HSE06+SOC gives conduction-band electrons in chalcopyrite BeSnP2 a S (300 K, doping 1e+18 cm⁻³) of -465 uV/K, a S (300 K, doping 1e+19 cm⁻³) of -270 uV/K, a S (300 K, doping 1e+20 cm⁻³) of -101 uV/K and a S (300 K, doping 1e+21 cm⁻³) of -44 uV/K.
HSE06+SOC predicts that conduction-band electrons in Ag2 F8 Pd1 Sn1 [P-1] has a S (300 K, doping 1e+18 cm⁻³) of -623 uV/K, a S (300 K, doping 1e+19 cm⁻³) of -428 uV/K, a S (300 K, doping 1e+20 cm⁻³) of -254 uV/K and a S (300 K, doping 1e+21 cm⁻³) of -115 uV/K.